First-principles data

romarchite (tin monoxide), V_O–N_O, charge +1, atom: Sn with 1 N at 2.15 Å and 2 O at 2.15 to 2.21 Å, 2.2 Å from the defect by PBEsol ΔSCF on r2SCAN geometries (remark: such values missed their lab check, which had only other elements; less sure, as charge may have moved towards the hole) => ΔBE(Sn 3d) vs. defect-free bulk -0.06 eV